Calculated properties

Within optB88-vdW, moncheite (platinum ditelluride) is found to have a density of states within about 0.4 eV of the Fermi energy of 0.388 states/eV per atom.
Within DFT (PBEsol), a neutral missing nitrogen atom in a sheet of aluminium nitride (32-site supercell) is found to have a total spin magnetic moment of the cell of 1 μ_B and a maximum local spin moment of 0.012 μ_B.
Within PET-OMat-S (machine-learned potential), orthorhombic ordered HfNi$_{4}$As$_{0.5}$P$_{1.5}$ [Amm2] is found to have a compression modulus of 190 GPa.
Within DFT (r2SCAN), monoclinic ordered Al$_{0.25}$In$_{0.75}$P$_{0.5}$As$_{0.25}$Sb$_{0.25}$ [Cm] (remark: doubtful: it includes the strain energy of another functional's geometry) is found to have a formation energy from the elements of -0.35 eV per atom.
Within HSE06@PBE, K3RbF2Cl2 [Pm] is found to have a calculated band gap of 6.46 eV.
A two-dimensional structure of ordered Sn$_{0.5}$Ge$_{0.5}$Sb$_{2}$Se$_{4}$ was studied in DFT (LDA), where its formation energy from the elements equals -0.20 eV per atom.
Within DFT (PBEsol), an aluminum dopant on an iron site in rhombohedral FeCo [R$\bar{3}$m] (substituted fraction x = 1/16) is found to have a density of states within about 0.4 eV of the Fermi energy of 1.162 states/eV per atom, a spin polarisation in the vicinity of the Fermi level of -38.06 %, a total spin magnetic moment of the cell of 61.5 μ_B and a maximum local spin moment of 2.403 μ_B.
Within SCAN, rhombohedral AlCoO$_{3}$(10$\bar{1}$1) [R$\bar{3}$] (7.9 Å slab) is found to have an IP of 6.46 eV.